rubidium lithium hafnium fluoride RbLiHfF₆ (P-31c, No. 163) by r2SCAN meta-GGA -> electron mass (in the ab plane) 0.63 m_e, electron mass (along c) 0.64 m_e
copper iron tin sulfide Cu₆Fe₂SnS₈ (P-4m2, No. 115) by r2SCAN meta-GGA -> electron mass (in the ab plane) 2.8 m_e, electron mass (along c) 10 m_e
scandium aluminum selenide ScAlSe₃ (Ama2, No. 40) by r2SCAN+rVV10 -> electron mass (along a) 0.36 m_e, electron mass (along c) 3.4 m_e
RaPH (R3m, No. 160) by r2SCAN+rVV10 -> electron mass (in the ab plane) 0.53 m_e, electron mass (along c) 0.41 m_e
Rb2MnNp3S8 (R3m) by r2SCAN+rVV10 -> electron mass (in the ab plane) 30 m_e
Ba-Sn-Bi compound Ba₂SnBi₂ (Cmc2₁, No. 36) by r2SCAN+rVV10 -> electron mass (along a) 0.14 m_e, electron mass (along c) 0.62 m_e, electron mass (along b) 5.4 m_e
CmSF (P4/nmm) by r2SCAN meta-GGA -> electron mass (in the ab plane) 0.38 m_e, electron mass (along c) 1.1 m_e
potassium manganese tin chloride K₃Mn₂SnCl₉ (P-3m1, No. 164) by r2SCAN+U+rVV10 -> electron mass (in the ab plane) 1.2 m_e, electron mass (along c) 1.1 m_e
Na2Zn(OH)4 (P21/c) by r2SCAN meta-GGA -> electron mass (along b) 0.44 m_e, electron mass (at 15° from the normal to the bc plane) 0.46 m_e, electron mass (at 15° from c) 0.47 m_e
Tl5PS4Br2 (Amm2) by r2SCAN+rVV10 -> electron mass (along b) 0.30 m_e, electron mass (along a) 0.47 m_e, electron mass (along c) 0.84 m_e
chromium sulfide Cr₂S₃ (R-3c, No. 167) by r2SCAN meta-GGA -> electron mass (in the ab plane) 2.9 m_e, electron mass (along c) 1.1 m_e
Tl2BaS2 (R-3m) by r2SCAN+rVV10 -> electron mass (in the ab plane) 0.46 m_e, electron mass (along c) 0.82 m_e